Computed values

r2SCAN+U run on LiYMo₃O₈ (P3m1) finished: shear modulus of elasticity = 47.4 GPa, modulus of elasticity in tension = 127 GPa, Poisson's ratio = 0.33, theoretical density = 5.31 g/cm³, B = 127 GPa, universal anisotropy index A^U = 0.22 [expt.: density 5.72 g/cm³ (powder)]
r2SCAN+rVV10 run on ordered CsGdSe₀.₅S₁.₅ (P3m1) finished: Se-site V_zz = 0.97 ×10²¹ V/m², electric field gradient asymmetry η at the selenium nucleus = 0.02
DFT-r2SCAN run on BaFeGe₃ (I4mm) finished: ΔH_f = -0.2 eV/atom
r2SCAN+rVV10 run on BiAuSnTe₃ (P2₁/m) finished: atomic volume = 31 Å³/atom
DFT-r2SCAN run on ScCo2Zn4 (I4/mmm) finished: atomic volume = 14 Å³/atom
r2SCAN+rVV10 run on KTlSn₂Cl₆ (C2/c) finished: Sn 5s-band center vs. VBM (occupied states) = -4.36 eV, Sn 5p orbital occupancy per atom = 1.4, Cl 3p orbital occupancy per atom = 5.5, Cl 3p-band center vs. VBM (occupied states) = -2.24 eV
r2SCAN+rVV10 run on C₁₂H₁₉NO₄ (P2₁) finished: elastic tensor component C46 = -0.5 GPa
r2SCAN+rVV10 run on BiIBr₄ (C2/c) finished: atomic volume = 39 Å³/atom
r2SCAN+U+rVV10 shifted to the HSE06 gap run on CdNiCl₄ (C2/m) finished: direct-transition absorption onset at α = 1 × 10⁴ cm⁻¹ = 4.58 eV, calculated absorption onset relative to the band gap = 0.17 eV, direct-transition absorption onset at α = 10 × 10⁴ cm⁻¹ = 4.93 eV, direct optical absorption coefficient α at λ = 589 nm = 0.00 per μm, η_max of an ideal 0.5 μm thick solar cell (direct transitions only) = 0.0 %
r2SCAN shifted to the HSE06 gap run on K₃Lu(PO₄)₂ (potassium lutetium double phosphate) (P2₁/m) finished: direct-transition absorption onset at α = 1 × 10⁴ cm⁻¹ = 7.75 eV, calculated absorption onset relative to the band gap = 0.69 eV, direct-transition absorption onset at α = 10 × 10⁴ cm⁻¹ = 8.17 eV, direct optical absorption coefficient α at λ = 589 nm = 0.00 per μm, η_max of an ideal 0.5 μm thick solar cell (direct transitions only) = 0.0 %
r2SCAN+U shifted to the HSE06 gap run on Ni2MnGeO6 (R3) finished: calculated absorption onset relative to the band gap = 0.83 eV, direct-transition absorption onset at α = 10 × 10⁴ cm⁻¹ = 2.98 eV, direct optical absorption coefficient α at λ = 589 nm = 0.00 per μm, η_max of an ideal 0.5 μm thick solar cell (direct transitions only) = 4.6 %
DFT-r2SCAN run on Sr₂Al₂Ge₂P (C2/m) finished: plasma frequency = 2.83 eV, root-mean-square Fermi velocity = 4.55 ×10⁵ m/s, resistivity–mean free path product (ρλ) = 29.7 ×10⁻¹⁶ Ω m², min. plasma freq. = 1.59 eV, plasma frequency along the direction where it is highest = 4.09 eV, resistivity × MFP along the best axis = 15.6 ×10⁻¹⁶ Ω m²
DFT-r2SCAN run on Sr₂LaNbO₆ (P2₁/c) finished: ratio of bulk modulus to shear modulus = 2.29, longitudinal elastic wave velocity (v_l) = 6.14 km/s, transverse acoustic velocity = 3.23 km/s, average elastic wave velocity v_m = 3.61 km/s, T_Debye = 435 K, lower limit of lattice thermal conductivity = 1.1 W/(m K)
DFT-r2SCAN run on Ti6FePd (C2/m) finished: unscreened intraband plasma energy = 2.70 eV, minimum principal-axis bare plasma energy ħω_p,min = 2.36 eV, lowest plasmon excitation energy = 12.69 eV, LSPR quality factor −ε′/ε″ (λ = 633 nm) = 0.01, solar absorptance of an opaque sample = 40 %, light transmittance τ_v of a 10 nm layer = 17 %
r2SCAN+rVV10 shifted to the HSE06 gap run on ThTeS (Pnma) finished: n_∞ = 3.26, high-frequency relative permittivity = 10.6, index of refraction n for 589 nm light = 3.79, static electronic birefringence = 0.105, double refraction for 589 nm light = 0.207, direct-transition absorption onset at α = 1 × 10⁴ cm⁻¹ = 1.76 eV
r2SCAN+U shifted to the HSE06 gap run on MnIn₂VCl₆ (P-1) finished: direct-transition absorption onset at α = 1 × 10⁴ cm⁻¹ = 4.02 eV, calculated absorption onset relative to the band gap = 0.70 eV, direct-transition absorption onset at α = 10 × 10⁴ cm⁻¹ = 4.71 eV, direct optical absorption coefficient α at λ = 589 nm = 0.00 per μm, η_max of an ideal 0.5 μm thick solar cell (direct transitions only) = 0.5 %
DFT-r2SCAN run on Nb₄AuSnB₂ (P-6m2) finished: Nb–B nearest-neighbor distance = 2.24 Å, Nb–Au nearest-neighbor distance = 2.87 Å, Nb–Sn nearest-neighbor distance = 2.97 Å
DFT-r2SCAN run on CaPd₅Au₇ (Imm2) finished: unscreened intraband plasma energy = 4.54 eV, minimum principal-axis bare plasma energy ħω_p,min = 4.35 eV, LSPR quality factor −ε′/ε″ (λ = 633 nm) = 0.34, solar absorptance of an opaque sample = 37 %, light transmittance τ_v of a 10 nm layer = 31 %, bandwidth of hyperbolic dispersion = 0.00 eV
DFT-r2SCAN run on Sc₆Fe₂Ir (Immm) finished: largest sphere-integrated spin magnetic moment = 2.24 μ_B
DFT-r2SCAN run on Sc₂VAuN (P4/mmm) finished: CIELAB lightness L* = 75, redness (a*) = 1, CIELAB b* (+ yellow, − blue) = 3, CIE 1976 a,b chroma = 3
DFT-r2SCAN run on Sr₂Rh₃As₄ (P4mm) finished: orbital-resolved DOS at E_F for Sr 4d (eV⁻¹ per Sr atom) = 0.25, orbital-resolved DOS at E_F for Rh 4d (eV⁻¹ per Rh atom) = 0.70, orbital-resolved DOS at E_F for As 4s (eV⁻¹ per As atom) = 0.012, orbital-resolved DOS at E_F for As 4p (eV⁻¹ per As atom) = 0.30
r2SCAN+rVV10 run on Ag₂VSe₄ (P-42m) finished: ΔH_f = -0.3 eV/atom
DFT-r2SCAN run on BaMg₂GaSi (I4mm) finished: Si-site V_zz = 1.94 ×10²¹ V/m², electric field gradient asymmetry η at the silicon nucleus = 0.00
DFT-r2SCAN run on Hf2Mn (C2/m) finished: N(E_F) with SOC = 0.70 per eV per atom, E_coh with spin-orbit coupling = 5.11 eV/atom